When ordered Zr0.5Ti0.5Te2Br2 (C2, #5) is calculated with r²SCAN+rVV10, the volume is 30.0 Å³/atom.